Computed values

## C15 Al2Ca (Fd-3m), neutral C in an interstitial position, Al-rich limit, 24-atom supercell
PBEsol+D3(BJ) results
remark: doubtful: it includes the strain energy of another functional's geometry
defect formation energy: 1.57 eV